First-principles data

Si: silicon with 2 B added and 4 Si removed, in charge state −1, structure 1ff779 by PBEsol -> ΔE vs. initial structure -3.19 eV